Calculated properties

With MACE-MPA-0 (machine-learned potential), we obtain for Cu1 In1 Ir1 Ti1 [F$\bar{4}$3m] (-1.6% biaxial strain in the (111) plane) a volume per atom of 16 Å³/atom.
With GGA-PBEsol, we obtain for As4 In2 Mg1 Sn1 [Aem2] an energy relative to the I$\bar{4}$2m ordering of 9.401 meV/atom.
Calculations on Al5 Ir3 Pt2 [P4/mmm] (-2% biaxial strain in the (001) plane) with MACE-MPA-0 (machine-learned potential) yield a strain energy per atom of 7.742 meV/atom and a half-trace of the in-plane stress tensor (compression negative) of -4.740 GPa.
With r²SCAN, we obtain for Al2 Fe9 Pt1 [P$\bar{3}$m1] a crystal density of 8.287 g cm⁻³, an average nearest-neighbor distance ⟨d$_{NN}$⟩ of 2.576 angstrom, an a of 5.195 angstrom, a unit-cell parameter c of 6.443 angstrom and a ⟨d$_{NN}$⟩ (Pt site, 12-fold coordination) of 2.630 angstrom.